DFT results

Crystal, Space group, Case, Theory, Remark, Result
HfNb2TiO8, C2, "neutral Nb vacancy (VNb), relative to the pure elements, supercell of 36 atoms", SevenNet-l3i5 (machine-learned potential), -, E_f 0.85 eV
orthorhombic CuGeO3, -, "substitutional P on the O site (PO) (3-fold site), 1 of 24 replaced", mBEEF, not the ground state; doubtful: it includes the strain energy of another functional's geometry, substitutional energy 4.56 eV
AgCuAsO4, I-4, "neutral Ag antisite on the Cu site (AgCu), 28-atom host supercell", GGA-PBEsol, doubtful, M_tot per cell 1.926 Bohr magnetons
AgGaS2, Pmn21, "(100) surface, 7.8 Å film", HSE, -, surface energy γ 0.18 J m⁻²
Pb5ZnS5Te, P1, "neutral S vacancy (VS) (site 1 of 5), relative to the pure elements, supercell of 24 atoms", r2SCAN+rVV10, -, E_f 2.43 eV
In8Al2As8BiSb, Pm, -, r²SCAN, -, enthalpy of mixing ΔH_mix from the R3m end members In4AlAs4Sb and In4AlAs4Bi 0.807 meV atom⁻¹
AgCu2Al4, R-3m, -, EAM (force field), -, mean atomic volume 15.5 Å^3/atom
TaRh3, P63/mmc, -, SOGGA, -, enthalpy of formation -0.59 eV/atom
layered LiNbO2, -, "substitutional Al on the Nb site (AlNb), 1 of 8 replaced", HSE, doubtful: it includes the strain energy of another functional's geometry, substitutional energy 2.64 eV
HfGeTe, -, "(100) film, about 10 Å thick, with tin in place of the outermost germanium", vdW-DF3-opt2, doubtful, electronic DOS in a window of about ±0.2 eV centered on the Fermi energy 0.308 states/eV per atom
Hf3ZrC2Sn2(11-20) surface, P3m1, film 8.3 angstroms in thickness, HSE, -, electronic DOS in a window of about ±0.2 eV centered on the Fermi energy 0.400 states/eV per atom
CaBiO3(0 1 0) surface, P21/c, film 9.0 angstroms in thickness, TM, -, ionisation energy 5.46 eV
Zr2VTe4(1 1 0) surface, C2/m, film 11.2 angstroms in thickness, BEEF-vdW, -, electron work function 4.71 eV
LaAgAsF, -, "(100) film, ≈8-Å-thick layer with the outermost F substituted by Cl, indices in the ordered crystal's lattice basis", WC, -, electron work function 4.16 eV
9R-BaRuO3, -, "substitutional S on the O site (SO) (site 2 of 2), 1 of 18 replaced", HSE, -, electronic DOS in a window of about ±0.4 eV centered on the Fermi energy 0.184 states/eV per atom
BaAsF, Cmcm, -, vdW-DF, doubtful: it includes the strain energy of another functional's geometry, enthalpy of formation -2.60 eV/atom
Zr6CuAs2(10-10) surface, P-62m, film 19.2 angstroms in thickness, GGA-PBEsol, -, electron work function 3.72 eV
LaRuIn, P31m, -, r2SCAN+SOC, -, electronic DOS in a window of about ±0.4 eV centered on the Fermi energy 0.720 states/eV per atom
Zr6Mn7(10-11) surface, R-3m, film 8.4 angstroms in thickness, HSE, "doubtful: the cells may be in different spin or electronic states, so their differences needn't come from the stated change", magnetic moment 1.41 μB per atom
chalcopyrite ZnSnP2, I-42d, "substitutional Re on the Zn site (ReZn), 1 of 8 replaced", GGA-PBEsol, -, computed E_LUMO − E_HOMO 0.000 eV
TiNiGeSi(1 0 0) surface, Pmn21, film 7.7 angstroms in thickness, vdW-DF-cx, doubtful: it includes the strain energy of another functional's geometry, surface energy γ 1.54 J m⁻²
Pt5Sn2, P4/mmm, "substitutional Ni on the Pt site (NiPt) (12-fold site), 1 of 20 replaced", r²SCAN, -, electronic DOS in a window of about ±0.4 eV centered on the Fermi energy 0.292 states/eV per atom
B2 BeCu(1 1 0) surface, -, film 15.1 angstroms in thickness, HSE, doubtful: it includes the strain energy of another functional's geometry, surface energy γ 1.82 J m⁻²
TiSiNbGe3, C2, -, PET-OMat-S (machine-learned potential), -, mean atomic volume 15.9 Å^3/atom